Task: estimate the DFT-r2SCAN result for a $\mathrm{Nb_{Si}}$ center in Ni$_3$Si (trinickel silicide) in Pm$\bar{3}$m.
Answer: Bader charge on Nb 1.29 e, local magnetic moment on Nb 0 μ_B, defect relaxation volume 6.8 Å³ and nearest Nb–Ni separation 2.50 Å

Task: estimate the DFT-r2SCAN result for Nb migration by the interstitial mechanism in TiTaN2 in I41/amd (an ordered alloy).
Answer: Bader charge on Nb in the most stable configuration 1.51 e, magnetic moment of Nb in the lowest-energy state 0 μ_B, relaxation volume in the lowest-energy state 24.9 Å³, shortest Nb-N distance in the lowest-energy state 2.19 Å and shortest Nb-Ta distance in the lowest-energy state 2.79 Å

Task: estimate the DFT-r2SCAN result for Nb on W's site in amorphous W36Si14N50 (mean over sites) (remark: a learned potential made the glass).
Answer: Bader charge on the Nb atom 1.62 e, Bader volume of Nb 12.8 Å³, Nb magnetic moment 0 μ_B and first-neighbour distance of the Nb atom 2.07 Å

Task: estimate the DFT-r2SCAN result for the ($\mathrm{Lu_{Hf}}$ + $\mathrm{Nb_{Hf}}$) complex in monoclinic hafnium oxide in P2$_1$/c (charge 0, atom: Nb with 7 O at 1.89 to 2.25 Å, part of the defect).
Answer: net Bader charge on Nb in the ground state 2.83 e